At the HSE level, CsUIrO6 (Imma) shows a calculated VBM–CBM gap of 1.1 eV.
At the GW (G0W0 from r²SCAN) level, La₅NO₂S₄ (C2/m) shows a calculated VBM–CBM gap of 2.4 eV.